Q: What does DFT-HSE06 give for N on Ge's site next to N on Ge's site in diamond-cubic Ge (Fd-3m) (in its lowest form at each charge)?
A: The hydrostatic strain-induced shift in formation energy for charge state q = 0 at ΔV/V = -1.5% is -275 meV, the hydrostatic strain-induced shift in formation energy for charge state q = 0 at ΔV/V = +1.5% is 259 meV, the ΔEf at -2% biaxial strain in the (001) plane, lowest-energy defect orientation, q = 0 is -513 meV, the ΔEf at +2% biaxial strain in the (001) plane, lowest-energy defect orientation, q = 0 is 420 meV, the strain-induced shift in formation energy for the lowest-energy defect orientation, uniaxial stress along [110], -1% strain, q = 0 is -221 meV and the strain-induced shift in formation energy for the lowest-energy defect orientation, uniaxial stress along [110], +1% strain, q = 0 is 6 meV.

Q: What does DFT-HSE06 give for the complex formed by fluorine in an interstitial position and a substitutional tin impurity at the gallium site in wurtzite GaN (lowest-energy structure taken separately for each charge) (remark: not checked against measurements)?
A: The change in defect formation energy at -1.5% volumetric strain under hydrostatic deformation, charge state +1, Fermi level at the VBM is 324 meV, the change in defect formation energy at +1.5% volumetric strain under hydrostatic deformation, charge state +1, Fermi level at the VBM is -313 meV, the change in defect formation energy at -2% biaxial strain in the (001) plane for charge state +1, with the Fermi level at the VBM is 543 meV, the change in defect formation energy at +2% biaxial strain in the (001) plane for charge state +1, with the Fermi level at the VBM is -376 meV, the formation energy at -1% strain under [100] uniaxial stress relative to the unstrained crystal, charge state +1, energetically most favourable orientation, Fermi level at the valence band maximum is 119 meV and the formation energy at +1% strain under [100] uniaxial stress relative to the unstrained crystal, charge state +1, energetically most favourable orientation, Fermi level at the valence band maximum is -68 meV.

Task: estimate the DFT-HSE06 result for rhodium in an interstitial position in zincblende GaAs (#216) (lowest-energy structure taken separately for each charge).
Answer: change in defect formation energy at -1.5% volumetric strain under hydrostatic deformation, charge state +1, Fermi level at the VBM 68 meV, change in defect formation energy at +1.5% volumetric strain under hydrostatic deformation, charge state +1, Fermi level at the VBM -63 meV, change in defect formation energy at -2% biaxial strain in the (001) plane, most favorable orientation, charge state +1, Fermi level at the VBM 183 meV, change in defect formation energy at +2% biaxial strain in the (001) plane, most favorable orientation, charge state +1, Fermi level at the VBM 36 meV, formation energy at -1% strain under [110] uniaxial stress relative to the unstrained crystal, charge state +1, energetically most favourable orientation, Fermi level at the valence band maximum 84 meV and formation energy at +1% strain under [110] uniaxial stress relative to the unstrained crystal, charge state +1, energetically most favourable orientation, Fermi level at the valence band maximum 9 meV

Task: estimate the DFT-HSE06 result for the complex formed by a substitutional yttrium impurity at the zirconium site and a substitutional tungsten impurity at the hafnium site in HfZrO4 (#7) (atomically ordered alloy, global-minimum geometry for each charge state q) (remark: the supercell may bias an open shell's anisotropy; not checked against measurements).
Answer: change in defect formation energy at -1.5% volumetric strain under hydrostatic deformation, charge state -1, Fermi level at the VBM 86 meV, change in defect formation energy at +1.5% volumetric strain under hydrostatic deformation, charge state -1, Fermi level at the VBM -75 meV, change in defect formation energy at -2% biaxial strain in the (001) plane for charge state -1, with the Fermi level at the VBM 111 meV, change in defect formation energy at +2% biaxial strain in the (001) plane for charge state -1, with the Fermi level at the VBM -93 meV, change in defect formation energy at -1% strain under uniaxial stress along [100], charge state -1, Fermi level at the VBM -16 meV and change in defect formation energy at +1% strain under uniaxial stress along [100], charge state -1, Fermi level at the VBM 14 meV

Q: What does DFT-HSE06 give for F on O's site next to Y on Hf's site in monoclinic HfO2 (P21/c) (in its lowest form at each charge) (remark: not checked against measurements)?
A: The hydrostatic strain-induced shift in formation energy for charge state q = 0 at ΔV/V = -1.5% is 125 meV, the hydrostatic strain-induced shift in formation energy for charge state q = 0 at ΔV/V = +1.5% is -129 meV, the strain-induced shift in formation energy under -2% in-plane biaxial strain on (001), charge state q = 0 is 215 meV, the strain-induced shift in formation energy under +2% in-plane biaxial strain on (001), charge state q = 0 is -221 meV, the formation energy change ΔE_form of the defect in charge state 0 (uniaxial stress ∥ [100], -1% strain) is 43 meV and the formation energy change ΔE_form of the defect in charge state 0 (uniaxial stress ∥ [100], +1% strain) is -48 meV.

Task: estimate the DFT-HSE06 result for the complex formed by nitrogen at a substitutional site and aluminum at a substitutional site in C (#227) (lowest-energy structure taken separately for each charge).
Answer: change in defect formation energy at -1.5% volumetric strain under hydrostatic deformation, charge state +1, Fermi level at the VBM 413 meV, change in defect formation energy at +1.5% volumetric strain under hydrostatic deformation, charge state +1, Fermi level at the VBM -404 meV and formation energy at -1% strain under [110] uniaxial stress relative to the unstrained crystal, charge state +1, energetically most favourable orientation, Fermi level at the valence band maximum 237 meV

Task: estimate the DFT-HSE06 result for the complex formed by a phosphorus-site vacancy and a substitutional cadmium impurity at the indium site in zincblende InP (lowest-energy structure taken separately for each charge).
Answer: change in defect formation energy at -1.5% volumetric strain under hydrostatic deformation, charge state +2, Fermi level at the VBM 152 meV, change in defect formation energy at +1.5% volumetric strain under hydrostatic deformation, charge state +2, Fermi level at the VBM -155 meV, change in defect formation energy at -2% biaxial strain in the (001) plane, most favorable orientation, charge state +2, Fermi level at the VBM 300 meV, change in defect formation energy at +2% biaxial strain in the (001) plane, most favorable orientation, charge state +2, Fermi level at the VBM 30 meV, formation energy at -1% strain under [110] uniaxial stress relative to the unstrained crystal, charge state +2, energetically most favourable orientation, Fermi level at the valence band maximum 136 meV and formation energy at +1% strain under [110] uniaxial stress relative to the unstrained crystal, charge state +2, energetically most favourable orientation, Fermi level at the valence band maximum 4 meV

Q: What does DFT-HSE06 give for the complex formed by an oxygen self-interstitial and a substitutional yttrium impurity at the aluminum site in α-Al2O3 (lowest-energy structure taken separately for each charge) (remark: the supercell may bias an open shell's anisotropy; not checked against measurements)?
A: The change in defect formation energy at -1.5% volumetric strain under hydrostatic deformation, charge state +2, Fermi level at the VBM is 592 meV, the change in defect formation energy at +1.5% volumetric strain under hydrostatic deformation, charge state +2, Fermi level at the VBM is -583 meV, the change in defect formation energy at -2% biaxial strain in the (001) plane for charge state +2, with the Fermi level at the VBM is 1606 meV, the change in defect formation energy at +2% biaxial strain in the (001) plane for charge state +2, with the Fermi level at the VBM is -1149 meV, the formation energy at -1% strain under [100] uniaxial stress relative to the unstrained crystal, charge state +2, energetically most favourable orientation, Fermi level at the valence band maximum is 231 meV and the formation energy at +1% strain under [100] uniaxial stress relative to the unstrained crystal, charge state +2, energetically most favourable orientation, Fermi level at the valence band maximum is -265 meV.

Task: estimate the DFT-HSE06 result for a substitutional rhenium impurity at the silicon site in 4H-SiC (lowest-energy structure taken separately for each charge) (remark: not checked against measurements).
Answer: change in defect formation energy at -1.5% volumetric strain under hydrostatic deformation, charge state +1, Fermi level at the VBM 132 meV, change in defect formation energy at +1.5% volumetric strain under hydrostatic deformation, charge state +1, Fermi level at the VBM -127 meV, change in defect formation energy at -2% biaxial strain in the (001) plane for charge state +1, with the Fermi level at the VBM 441 meV, change in defect formation energy at +2% biaxial strain in the (001) plane for charge state +1, with the Fermi level at the VBM -269 meV, formation energy at -1% strain under [100] uniaxial stress relative to the unstrained crystal, charge state +1, energetically most favourable orientation, Fermi level at the valence band maximum 137 meV and formation energy at +1% strain under [100] uniaxial stress relative to the unstrained crystal, charge state +1, energetically most favourable orientation, Fermi level at the valence band maximum -38 meV